DFT results

r²SCAN+rVV10 run on ordered GeSe0.75S0.25 [P-1] finished: ΔH_f = -0.23 eV/atom
r²SCAN+rVV10 run on Ag2HgGeSe4 [I-42m] finished: ΔH_f = -0.22 eV/atom